Calculated properties

According to PBE0-D3(BJ)//ωB97X-D3(BJ), the gas-phase dissociative electron attachment e⁻ + P(NEtMe)2(OH) → P(NEtMe)2⁻ + OH (remark: not checked against measurements) has a thermodynamic threshold (T = 0 K) of 3.49 eV.
At the CCSD(T)//ωB97X-D3(BJ) level, the gas-phase dissociative electron attachment e⁻ + PH(NEtMe)2 → PH(NEtMe)⁻ + NEtMe (remark: not checked against measurements) shows a thermodynamic threshold (T = 0 K) of 2.10 eV.
At the PBE0-D3(BJ)//ωB97X-D3(BJ) level, H atom elimination from PH₂(NiPr₂) upon gas-phase electron capture to leave the PH(NiPr₂)⁻ anion (remark: not checked against measurements) shows a thermodynamic threshold (T = 0 K) of 2.35 eV.
At the B2GP-PLYP-D3(BJ)//ωB97X-D3(BJ) level, the gas-phase dissociative electron attachment e⁻ + Ti(MeCp)H3 → Ti(MeCp)H2⁻ + H (remark: not checked against measurements) shows a thermodynamic threshold (T = 0 K) of 1.67 eV.
At the r2SCAN-D4//ωB97X-D3(BJ) level, loss of neutral MgCl on electron ionization of gaseous MgCl(NiPr₂) to leave a rearranged NiPr₂⁺ cation and 2 free electrons (remark: not checked against measurements) shows a thermodynamic threshold (T = 0 K) of 7.56 eV.
At the PBE0-D3(BJ)//ωB97X-D3(BJ) level, the gas-phase dissociative electron attachment e⁻ + S(NEtMe)2 → S(NEtMe) + NEtMe⁻ (remark: not checked against measurements) shows a thermodynamic threshold (T = 0 K) of 1.42 eV.
According to CCSD(T)//ωB97X-D3(BJ), the gas-phase ion-pair formation e⁻ + Se(OH)(OtBu) → Se(OH)⁻ + OtBu⁺ (rearranged) + e⁻ (remark: not checked against measurements) has a thermodynamic threshold (T = 0 K) of 6.76 eV.
According to PBE0-D3(BJ)//ωB97X-D3(BJ), the gas-phase dissociative electron attachment e⁻ + V(SiMe3)Cl3 → V(SiMe3)Cl2⁻ + Cl (remark: not checked against measurements) has a thermodynamic threshold (T = 0 K) of 1.26 eV.
According to CCSD(T)//ωB97X-D3(BJ), the gas-phase dissociative ionization e⁻ + SiH(NMe2) → SiH + NMe2⁺ (rearranged) + 2 e⁻ (remark: not checked against measurements) has a thermodynamic threshold (T = 0 K) of 9.85 eV.
At the CCSD(T)//ωB97X-D3(BJ) level, the gas-phase dissociative ionization e⁻ + AsH(NEtMe)2 → AsH(NEtMe)⁺ + NEtMe + 2 e⁻ (remark: not checked against measurements) shows a thermodynamic threshold (T = 0 K) of 8.94 eV.
At the B2GP-PLYP-D3(BJ)//ωB97X-D3(BJ) level, the gas-phase dissociative electron attachment e⁻ + CoCp(thf) → Co(thf)⁻ (as loosely held pieces) + Cp (thf: tetrahydrofuran) (remark: not checked against measurements) shows a thermodynamic threshold (T = 0 K) of 3.01 eV.
According to r2SCAN-D4//ωB97X-D3(BJ), the gas-phase dissociative electron attachment e⁻ + Zr(NMe2)3(O2CH) → Zr(NMe2)3 + O2CH⁻ (remark: not checked against measurements) has a thermodynamic threshold (T = 0 K) of 2.13 eV.
According to PBE0-D3(BJ)//ωB97X-D3(BJ), the gas-phase dissociative electron attachment e⁻ + AsMe2(NHtBu) → AsMe2 + NHtBu⁻ (remark: not checked against measurements) has a thermodynamic threshold (T = 0 K) of 2.00 eV.
At the PBE0-D3(BJ)//ωB97X-D3(BJ) level, the gas-phase ion-pair formation e⁻ + Cr(CO)4(PH3) → Cr(CO)3(PH3)⁻ + CO⁺ + e⁻ (remark: not checked against measurements) shows a thermodynamic threshold (T = 0 K) of 14.49 eV.
At the ωB97M-V//ωB97X-D3(BJ) level, the gas-phase dissociative ionization e⁻ + Sb(OH)(OiPr)2 → Sb(OH)(OiPr)⁺ + OiPr + 2 e⁻ (remark: not checked against measurements) shows a thermodynamic threshold (T = 0 K) of 10.37 eV.
At the r2SCAN-D4//ωB97X-D3(BJ) level, the gas-phase dissociative ionization e⁻ + Ge(hmds)(OH) → Ge(OH)⁺ + hmds + 2 e⁻ (hmds: bis(trimethylsilyl)amido) (remark: not checked against measurements) shows a thermodynamic threshold (T = 0 K) of 10.70 eV.